DFT results

tetragonal Sc3PdNi2 (110) surface (P4/mmm), 9.0 Å film
functional: PBEsol
electronic density of states near the Fermi level (within about 0.2 eV): 0.666 states/eV per atom